Calculated properties

Calculations on the band of the O-H stretch of weakly hydrogen-bonded OH bonded to Si (the highest in wavenumber of 3 such; one mode per cell) at the reacting site after the step Hf-O-H* + HfCl4 → Hf-O-HfCl3* + HCl (earlier: HfCl4 binds at O-H and loses Cl as HCl, then H2O replaces the grafted group's Cl with OH, releasing HCl (three times)) on α-cristobalite SiO₂(101) slab bearing 4.9 single silanols (≡Si-OH) per square nanometer of surface (1.6 nm² cell) with r²SCAN+rVV10 (remark: such values missed their lab check in r2SCAN+rVV10; the product may have lower forms; rough for a hydrogen-bonded group) yield a ν_anh (Morse estimate) of 3553 1/cm.